{"formula": "hydroxylated α-cristobalite SiO2(101) (single silanols, 4.9 OH/nm²)", "case": "W atom (in C8H19N2OW; bonded to 2 N and O, and to O of the surface) of the adsorbed product of the step O-W(NtBu)2(NMe2)* + H2O → O-W(NtBu)2(OH)* + HNMe2 (earlier: W(NtBu)2(NMe2)2 binds at O-H and loses NMe2 as HNMe2), adsorbate coverage of 0.61 per nm²", "xc": "r2SCAN ΔSCF on r2SCAN+rVV10 geometries", "remark": "not checked against measurements; the product may have lower forms; less sure for a transition metal in a compound", "core-level W 4f7/2 binding-energy shift (relative to W bonded to 4 N in gaseous W(NtBu)2(NMe2)2) [eV]": 1.22, "initial-state part of the W 4f7/2 shift (relative to W bonded to 4 N in gaseous W(NtBu)2(NMe2)2) [eV]": 1.50, "final-state (screening) part of the W 4f7/2 shift (relative to W bonded to 4 N in gaseous W(NtBu)2(NMe2)2) [eV]": -0.28}
{"formula": "RuAl(110) (clean surface)", "case": "W atom (in Cl3W; bonded to 3 Cl, and to 2 Ru and 2 Al of the surface) of reacted WCl5 (split into Cl3W (on Al and Ru) and 2 × Cl (on Al and Ru)), adsorbate coverage of 1.00 per nm²", "xc": "r2SCAN ΔSCF on r2SCAN+rVV10 geometries", "remark": "not checked against measurements; other products may be lower; less sure for a transition metal in a compound", "EB(W 4f7/2) + Φ(adsorbate-free surface) − EB(W 4f7/2 of W bonded to 6 F in gas-phase WF6) [eV]": -8.53, "W 4f7/2 binding-energy shift excluding final-state relaxation, with the pre-adsorption surface work function added (reference: W bonded to 6 F in gas-phase WF6) [eV]": -4.09, "screening contribution ΔE_scr to the W 4f7/2 XPS shift from W with 6 F nearest neighbours in WF6 vapour, after adding the surface's pre-adsorption work function [eV]": -4.44}
{"formula": "pristine Mo(110)", "case": "W atom (in F3W; bonded to 3 F, and to 2 Mo of the surface) of the adsorbed product of the step WF4* → WF3* + F* (earlier: WF6 dissociates at its bond to F, then the fragment gives F to the face), adsorbate coverage of 0.89 per nm²", "xc": "r2SCAN ΔSCF on r2SCAN+rVV10 geometries", "remark": "not checked against measurements; the product may have lower forms; less sure for a transition metal in a compound", "EB(W 4f7/2) + Φ(adsorbate-free surface) − EB(W 4f7/2 of W bonded to 6 F in gas-phase WF6) [eV]": -9.27, "W 4f7/2 binding-energy shift excluding final-state relaxation, with the pre-adsorption surface work function added (reference: W bonded to 6 F in gas-phase WF6) [eV]": -4.85, "screening contribution ΔE_scr to the W 4f7/2 XPS shift from W with 6 F nearest neighbours in WF6 vapour, after adding the surface's pre-adsorption work function [eV]": -4.42}